Calculated properties

(001)-oriented ferroelectric PbZr0.5Ti0.5O3 film (P4mm) sandwiched between short-circuited rhodium-terminated RhAl(001) electrodes, 16 cation planes thick, ending in (Zr,Ti)O2 below and PbO above, ordered alloy, CsCl-type RhAl strained to fit the film, abrupt single-domain model, polarized toward the top interface, planes counted from the interface that the polarization points away from | r2SCAN+rVV10 (remark: not checked against measurements; the electrode is strained by up to 5.2%) | N(EF) in cation plane 13: 0.00084 per eV per cation | N(EF) in cation plane 14: 0.0063 per eV per cation | N(EF) in cation plane 15: 0.021 per eV per cation | N(EF) in cation plane 16: 0.25 per eV per cation